{"formula": "Na4BrF3", "sg": "Pm-3m", "xc": "DFT-PBEsol", "formation energy [eV/atom]": -2.25}
{"formula": "HfZrCAs", "sg": "P4/mmm", "xc": "DFT-PBEsol", "formation energy [eV/atom]": -0.59}
{"formula": "Ta2VN3", "sg": "P-6m2", "xc": "DFT (r2SCAN)", "formation energy [eV/atom]": -1.29}
{"formula": "B2 YAu", "sg": "Pm-3m", "xc": "DFT-PBEsol", "formation energy [eV/atom]": -0.87}
{"formula": "cadmium metagermanate ilmenite", "xc": "SCAN", "remark": "doubtful: it includes the strain energy of another functional's geometry", "formation energy [eV/atom]": -1.66}
{"formula": "lithium iodide", "sg": "Fm-3m", "xc": "DFT-PBEsol", "formation energy [eV/atom]": -1.39, "expt.": "formation enthalpy -64.6 kcal/mol (NaCl type, 298 K)"}
{"formula": "inverse perovskite La3InN", "xc": "DFT-PBEsol", "formation energy [eV/atom]": -0.94}
{"formula": "TiSiC2", "sg": "R3m", "xc": "DFT-PBEsol", "formation energy [eV/atom]": -0.10}
{"formula": "MgZnSe2", "sg": "P3m1", "xc": "DFT-PBE", "formation energy [eV/atom]": -0.97}
{"formula": "Ti2Mo2CN", "sg": "I-4m2", "xc": "DFT-PBE", "formation energy [eV/atom]": -0.61}
{"formula": "BaSr2Al3Si3H3", "sg": "R3", "xc": "optB88-vdW", "remark": "doubtful: it includes the strain energy of another functional's geometry", "formation energy [eV/atom]": -0.54}
{"formula": "TaPd2", "sg": "Immm", "xc": "PET-OMAD-S (machine-learned potential)", "formation energy [eV/atom]": -0.50}
{"formula": "In3P2Sb", "sg": "I-4m2", "xc": "PET-OMAD-S (machine-learned potential)", "formation energy [eV/atom]": -0.13}
{"formula": "Ga4As3Sb", "sg": "I-42m", "xc": "DFT-PBEsol", "formation energy [eV/atom]": -0.25}
{"formula": "zinc sulphide", "sg": "P63/mmc", "xc": "PBE+D3(BJ)", "formation energy [eV/atom]": -0.59, "expt.": "ZnS (zinc blende, F-43m): formation enthalpy -1.05 eV/atom (298 K)"}
{"formula": "In3P2As", "sg": "I-4m2", "xc": "PET-OMAD-S (machine-learned potential)", "formation energy [eV/atom]": -0.20}
{"formula": "In2AlN2Sb", "sg": "I-4m2", "xc": "DFT (LDA)", "formation energy [eV/atom]": -0.43}
{"formula": "Al4PAs3", "sg": "R3m", "xc": "DFT (r2SCAN)", "formation energy [eV/atom]": -0.66}
{"formula": "TiNbCN", "sg": "P4/mmm", "xc": "AM05", "formation energy [eV/atom]": -1.17}
{"formula": "NbW", "sg": "Pm-3m", "xc": "DFT (r2SCAN)", "formation energy [eV/atom]": -0.03}
{"formula": "Pb2CdSTe2", "sg": "P-3m1", "xc": "DFT (LDA)", "remark": "doubtful: it includes the strain energy of another functional's geometry", "formation energy [eV/atom]": -0.39}
{"formula": "rhombohedral sodium azide", "xc": "r2SCAN+D3(BJ)", "remark": "doubtful: it includes the strain energy of another functional's geometry", "formation energy [eV/atom]": -0.16, "expt.": "formation enthalpy 5.1 kcal/mol"}
{"formula": "HfTiN2", "sg": "R3m", "xc": "rVV10", "formation energy [eV/atom]": -1.52}
{"formula": "RuCoSi2", "sg": "P4/mmm", "xc": "DFT (LDA)", "remark": "doubtful: it includes the strain energy of another functional's geometry", "formation energy [eV/atom]": -0.62}